DFT results

rock-salt ScN (space group Fm-3m), +1.5% uniaxial strain along [111]
functional: HSEsol
calculated band gap Eg: 0.74 eV
experimental value: unstrained ScN (Fm-3m): band gap = 0.9 eV

HfZr2TiO8 (space group P-42m)
functional: RS-DDH
calculated band gap Eg: 5.42 eV